Computed values

* NiCu5 (Cmmm): r2SCAN elastic constant (C44) 103 GPa, elastic constant (C55) 96.9 GPa, elastic constant (C66) 98.8 GPa
* trigonal RbPbAsCl$_{6}$ (P312, trigonal): r2SCAN+rVV10 calculated band gap 3.36 eV